Calculated properties

We ran r2SCAN+D3(BJ) on Hf3Ti3S2Se10 [Cm, monoclinic] and found that its average Ti-site bond length (6 nearest neighbors) is 2.553 Å.
We ran r2SCAN+D3(BJ) on TiMo2S3Se3 [Cm, monoclinic] and found that its average Ti-site bond length (6 nearest neighbors) is 2.444 Å.
When TiSeO5 [C2/c] is calculated with r²SCAN, the average Ti-site bond length (6 nearest neighbors) is 1.968 Å.
When HfTiSe2Te2 [C2/m, monoclinic] is calculated with rev-vdW-DF2, the average Ti-site bond length (6 nearest neighbors) is 2.717 Å.
We ran r2SCAN+D3(BJ) on Ti3Se4Te2 [C2/m, monoclinic] and found that its average Ti-site bond length (6 nearest neighbors) is 2.620 Å.
We ran rev-vdW-DF2 on TaTiSe4 [P2/m, monoclinic] and found that its average Ti-site bond length (6 nearest neighbors) is 2.567 Å.
When Mo3TiSe4Te4 [Pm, monoclinic] is calculated with r2SCAN+rVV10, the average Ti-site bond length (6 nearest neighbors) is 2.664 Å.
We ran r²SCAN on TiTaV2C4 [C2/m, monoclinic] and found that its average Ti-site bond length (6 nearest neighbors) is 2.161 Å.
When HfTaTi2O8 [C2/m, monoclinic] is calculated with r²SCAN, the average Ti-site bond length (6 nearest neighbors) is 2.010 Å.
When Ti2SnSSe5 [Cm, monoclinic] is calculated with r2SCAN+D3(BJ), the average Ti-site bond length (6 nearest neighbors) is 2.552 Å.
When ZrTiS3Se [Cm, monoclinic] is calculated with r2SCAN+D3(BJ), the average Ti-site bond length (6 nearest neighbors) is 2.478 Å.
When VSnTiS6 [Cm, monoclinic] is calculated with r2SCAN+D3(BJ), the average Ti-site bond length (6 nearest neighbors) is 2.432 Å.